First-principles data

crystal  method  result
Cu(111) in contact with SnO2-terminated cubic perovskite-type BaSnO₃(001)  r2SCAN+rVV10  spacing 2.14 Å
Sb(0001) in contact with cubic perovskite-type KMgF₃(110)  r2SCAN+rVV10  spacing 2.60 Å
Ni(001) in contact with zircon-type HfSiO₄(101)  r2SCAN+rVV10  spacing 1.99 Å
IrTe₂/1L antimonene contact  r2SCAN+rVV10  spacing 3.05 Å; work function of the contact 5.148 eV; change of vacuum level on adding the sheet -0.777 eV
Pd(111) in contact with Ga₂O₃(011̄2) (corundum type)  r2SCAN+rVV10  spacing 2.06 Å
Pt(111) in contact with β-NaFeO2-type LiGaO₂(100)  r2SCAN+rVV10  spacing 2.11 Å
Sr(111) on C(110) (diamond structure)  r2SCAN+rVV10  spacing 2.01 Å
Pt(111) in contact with molybdenum disilicide-type MoSi₂(001)  r2SCAN+rVV10  spacing 1.87 Å
Ir(001) in contact with C40-type NbSi₂(112̄1)  r2SCAN+rVV10  spacing 1.58 Å
CuZn(110) on BeAl2O4(101) (olivine structure)  r2SCAN+rVV10  spacing 1.62 Å
TiN(001) in contact with zircon-type ZrSiO₄(101)  r2SCAN+rVV10  spacing 2.08 Å
Ag(001) in contact with Si₃N₄(101̄0) (β-silicon nitride type)  r2SCAN+rVV10  spacing 1.97 Å